## anatase titanium(IV) oxide in I41/amd, nickel atom occupying a titanium lattice site (Ni_Ti), charge -2, spin 1, about D2d symmetry, nucleus: Ni with 6 O at 2.01 to 2.09 Å, part of the defect and with the most spin
PBEsol on HSE06 geometries results
remark: transition-metal guests' couplings missed their lab check; the orbital term is left out, and may be large
axial ⁶¹Ni hyperfine coupling b (A∥ = a + 2b): 0.39 MHz

## gaseous Ir(C5Me5)(CO), name: carbonyl(pentamethylcyclopentadienyl)iridium
binary-encounter-Bethe (BEB) theory on G0W0 levels//ωB97X-D3(BJ) results
remark: not checked against measurements; a ground state's spin is unsure
total electron-impact ionization cross section at 50 eV: 35.9 Å²
total electron-impact ionization cross section at 70 eV: 37.6 Å²
total electron-impact ionization cross section at 100 eV: 36.4 Å²
total electron-impact ionization cross section at 200 eV: 28.8 Å²
total electron-impact ionization cross section at 500 eV: 16.9 Å²
total electron-impact ionization cross section at 1000 eV: 10.2 Å²

## trinickel aluminide in Pm-3m, interstitial iodine (I_i) diffusion, at rest I takes a site of Al and pushes that atom out, under 1 bar each of HI and H2, as if the solution stayed dilute and no compound formed
PBEsol + harmonic transition-state theory on rescaled r²SCAN geometries and vibrations results
remark: not checked against measurements; run without spin, though r2SCAN would give the crystal moments; the lowest interstitial has a host atom off its site, which may take a high barrier to reach; in the undisturbed crystal it would dissolve less, bind to vacancies much more strongly and perhaps move faster; the small cell strains the interstitial, raising its energy; the small cell strains the saddle, raising its energy; one saddle of the network is mostly a move of host atoms, with an assumed prefactor; reaching this path from the most stable site may cost more
log10 of the permeability in atoms/(m s) (100 °C): -77.8
log10 of the permeability in atoms/(m s) (400 °C): -35.6
log10 of the permeability in atoms/(m s) (800 °C): -16.1

## gas-phase oxygen transfer Rh(EtCp) + N2O → RhO(EtCp) + N2
CCSD(T)//ωB97X-D3(BJ) results
remark: the same calculation in ωB97M-V missed its lab check on transition metals' reaction enthalpies
reaction enthalpy at 298 K: -338.6 kJ/mol

## an O vacancy holding one H in amorphous Sn-Zn oxide (Sn:Zn = 2:1)
DD-PBE0 results
remark: a learned potential made the glass; not checked against measurements; some of its traps are shallow in r2SCAN, and may ionise in a larger cell; at some sites another trap is over 1 eV lower
standard deviation over sites of the transition level (+1/-1): 0.32 eV
standard deviation over sites of the transition level (+1/-1, after any downhill hop at each charge): 0.35 eV

## otherwise clean GaAs(001)-c(4×4)α, reaction CH3* + H* → CH4(g) (recombinative desorption) at the two atoms of one dimer (Ga-CH3 and As-H), the dimer is the middle one of its block, 1.28 nm² cell
transition-state theory on RPBE//r²SCAN+rVV10 results
remark: r2SCAN+rVV10 missed its lab check on barriers; the surface rearranged as it relaxed
log10 of the rate constant of crossing the barrier in s⁻¹ (400 °C): 2.7
log10 of the rate constant of crossing the barrier in s⁻¹ (550 °C): 4.6
log10 of the rate constant of crossing the barrier in s⁻¹ (700 °C): 6.0

## HfSiO4 in I41/amd, Si on Hf's site next to a vacancy of Hf, charge -1, spin 1/2, about C1 symmetry
DD-PBE0 on HSE06 geometries results
net spin on all the Hf atoms: -0.01 electrons
net spin on all the O atoms: 1.01 electrons
net spin on all the Si atoms: -0.01 electrons

## monoclinic ZrO2 in P21/c, Cl on O's site next to N on O's site, charge -1, spin 1/2, on the O site with 4 Zr at a mean 2.21 Å and the O site with 3 Zr at a mean 2.09 Å, about C1 symmetry, nucleus: Zr with 7 O at 2.06 to 2.30 Å, 5.56 Å from the atom with the most spin
DD-PBE0 on HSE06 geometries results
remark: hardly checked against measurements for such a metal; much of the isotropic part may be the PAW potential's error; the isotropic part is numerically unsure by about 3 MHz; the orbital term is left out, and may be large; the isotropic part lacks core polarization
isotropic ⁹¹Zr hyperfine coupling a: -5.62 MHz

## c-boron nitride, silicon atom occupying a boron lattice site adjacent to a carbon atom occupying a nitrogen lattice site (Si_B–C_N), charge +1, spin 1/2, about C3v symmetry, nucleus: B with 4 N at 1.56 Å, 2.83 Å from the atom with the most spin, mean of 3 alike
DD-PBE0 on HSE06 geometries results
remark: probably depends on the cell's size
isotropic ¹¹B hyperfine coupling a: -4.94 MHz
axial ¹¹B hyperfine coupling b (A∥ = a + 2b): 0.39 MHz
quadrupole coupling eQVzz/h of ¹¹B: 0.04 MHz
net spin on the atom (in its Voronoi cell): -0.003 electrons

## monolayer MoS2, after adsorbing 5.7 H per nm², reaction 1/2 H2(g) → H(surface), 1.40 nm² cell
HSE06//r²SCAN+rVV10 results
remark: not checked against measurements; a rebuilt layer, which a real surface needn't reach
mean reaction energy (from zero up to this coverage): 1.07 eV
mean reaction energy (from 2.9 per nm² up to this coverage): 1.06 eV

## bixbyite In2O3 in Ia-3, Hf on In's site next to Mg on In's site, in its lowest form at each charge
DD-r²SCAN results
remark: the supercell may bias an open shell's anisotropy; not checked against measurements
slope of the formation energy with tensile biaxial strain in the (001) plane (charge +1, Fermi level at the valence band top, minimum over orientations): 20 meV/%
slope of the formation energy with tensile biaxial strain in the (001) plane (charge +1, Fermi level at the valence band top, maximum over orientations): 83 meV/%
slope of the formation energy with tensile strain under uniaxial stress along [110] (charge +1, Fermi level at the valence band top, minimum over orientations): 0 meV/%
slope of the formation energy with tensile strain under uniaxial stress along [110] (charge +1, Fermi level at the valence band top, maximum over orientations): 30 meV/%

## adsorbate-free Mo(110), band of the C-C stretch of CH bonded to two C and Co (mixed with the bend of CH bonded to two C and Co; the higher in wavenumber of 2 such; 2 modes per cell) at the reacting site after the step CoCp(CO)2 → Co(C5H5)(CO)* + CO*, 1.1 nm² cell
r²SCAN+rVV10 results
remark: not checked against measurements; the product may have lower forms
infrared intensity (per cell, field normal to the surface): 0.6 km/mol

## reaction Pt(CH3)3(Cp)* → Pt(CH3)2(Cp)* + CH3* on Si-terminated PtSi(011) (axes b < a < c) precovered with 5.7 Cl per nm², 1.58 nm² cell
optB88-vdW//rev-vdW-DF2 results
remark: the same calculation in rev-vdW-DF2 missed its lab check on clean surfaces' barriers; the surface itself rearranges; it binds differently on the clean surface
energy of the transition state less that on the clean surface, both relative to the gas: 0.96 eV

## fully strained Si0.5Ge0.5 on Si(001), Si atom (bonded to 2 Si at 2.36 to 2.37 Å and 1 Ge at 2.56 Å; 2.0 Å from the defect's centre; 0.8 Å into the Si from the interface) at a Ge vacancy (charge 0; 0.7 Å into the Si0.5Ge0.5 from the interface) in a stack
HSE06 ΔSCF results
remark: atoms' shifts narrowly missed their lab check; one small model of the interface; includes a wider rearrangement of the stack; atoms move off their sites; the frozen core made Si's shifts 12% too large in test molecules; includes this model's interface dipole
core-level Si 2p binding-energy shift (relative to the mean line inside the Si0.5Ge0.5 without the defect): 0.08 eV

## gaseous GaCl2(Me-amd), name: dichloro(N,N'-dimethylacetamidinato)gallium
binary-encounter-Bethe (BEB) theory on G0W0 levels//ωB97X-D3(BJ) results
remark: not checked against measurements
total electron-impact ionization cross section at 10 eV: 0.151 Å²
total electron-impact ionization cross section at 12 eV: 0.880 Å²
total electron-impact ionization cross section at 15 eV: 3.49 Å²
total electron-impact ionization cross section at 20 eV: 8.90 Å²
total electron-impact ionization cross section at 30 eV: 16.6 Å²
total electron-impact ionization cross section at 50 eV: 22.9 Å²

## atomic Cl adsorbed on Si-terminated CoSi2(111) precovered with 3.4 acac per nm², 1.49 nm² cell, acac: acetylacetonate
rev-vdW-DF2 results
remark: the surface itself rearranges; the layer has a lower arrangement that the search missed
net Bader charge on the adsorbate: -0.76 e
work function change on adsorption: -0.12 eV
highest harmonic wavenumber of the adsorbate: 238 cm-1

## step Hf(N(CH3)2)3(NH3)* -> Hf(N(CH3)2)3* + NH3* on the Hf/N-terminated HfN(100) slab
RPBE//rev-vdW-DF2 results
remark: the barrier may be too low, as DFT didn't follow the whole path
activation barrier from the adsorbed reactant: 1.10 eV

## Σ5 (310) symmetric tilt grain boundary about [001] in f.c.c. Cu, pulled along its normal at 0 K with the lateral lattice held, 40-site bicrystal 3.6 Å across at its narrowest with boundaries 12 Å apart, 520 eV cutoff
r2SCAN meta-GGA results
mean lateral stress (at the highest normal stress, tension positive): 12.4 GPa
shear stress on the boundary plane (at the highest normal stress): 0.0 GPa

## adsorbate-free Co(0001), reaction AlMe* → Al* + Me* (further dissociation; following AlMe3 → AlMe2* + Me* and then AlMe2* → AlMe* + Me*; the grafted Al is bonded to three Co of the surface), 0.84 nm² cell
r²SCAN+rVV10 results
Al-C distance at the transition state (a bond that the reaction breaks): 2.33 Å
lower bound on the transition state's imaginary frequency: 126 cm-1

## V_O near the GeO2/Ge(001) interface, 0.9 Å into the amorphous GeO2 from interface 2, at a site bonded to 2 Ge
HSE06 hybrid DFT results
remark: one site in one model; one charge is only metastable; this method missed its lab check
transition level above valence band of amorphous GeO2 (+2/0): 2.28 eV
transition level below conduction band of amorphous GeO2 (+2/0): 2.90 eV
transition level above valence band of Ge (+1/0): -1.72 eV
transition level below conduction band of Ge (+1/0): 2.38 eV
transition level above valence band of amorphous GeO2 (+1/0): 1.48 eV
transition level below conduction band of amorphous GeO2 (+1/0): 3.71 eV

## amorphous InGaZnO4 cooled from the melt at 270 K/ps, O atom (of a hydroxyl; neighbours In at 2.15 Å (which has 5 O), Zn at 2.30 Å (5 O), In at 2.42 Å (5 O); H at 0.974 Å; 0.97 Å from the defect) at interstitial H (charge +1; as a hydroxyl; nearest metals Zn at 2.6 Å, In at 2.6 Å, In at 2.7 Å, Zn at 2.9 Å and Ga at 3.2 Å)
r²SCAN ΔSCF results
remark: a learned potential made the glass; includes a lasting rearrangement of the glass; without the cell's charged background, about 0.2 eV higher per unit of positive charge
core-level O 1s binding-energy shift (relative to its element's mean in the defect-free film): 1.17 eV

## an O vacancy near the interface of SiO2 on the polar faces of 4H-SiC, 2.6 Å into the amorphous SiO2 from interface 2, the C face, (000-1), of 4H-SiC against SiO2, total charge 0, reaction: Si-Si + H2O → Si-OH + H-Si
HSE06 hybrid DFT results
remark: one path at one site in one model; an end point may not be fully relaxed; the top is that of the reactants' approach, before the bond breaks; the bond breaks after this top; not checked against measurements
reverse barrier: 2.85 eV

## a-Al2O3 on a-InGaZnO4, Zn atom (bonded to 4 O at 1.92 to 2.08 Å; 3.3 Å from the defect's centre; 1.7 Å into the amorphous InGaZnO4 from the interface) at an O vacancy with added 2 H (charge +4; 1.9 Å into the amorphous InGaZnO4 from the interface) in a stack
r²SCAN ΔSCF on HSE06 geometries results
remark: atoms' shifts narrowly missed their lab check; one small model of the interface; includes a wider rearrangement of the stack; atoms move off their sites; the passivant doesn't stay bonded at the defect
core-level Zn 2p binding-energy shift (relative to the same atom without the defect): 0.70 eV

## hydroxylated (-111) surface of monoclinic HfO2 (2.3 terminal OH/nm², 2.3 bridging OH/nm², 2.3 H2O/nm²), C atom (in C2H6In; bonded to 3 H and In; one of 2 alike) of the adsorbed product of the step O-H* + InMe3 → O-InMe2* + CH4, coverage 0.76 per nm²
HSE06 ΔSCF on r²SCAN+rVV10 geometries results
remark: its lab check passed, but had no case like this; the product may have lower forms
core-level C 1s binding energy (from the vacuum level of the adsorbate-free surface, calibrated to one measured line): 288.81 eV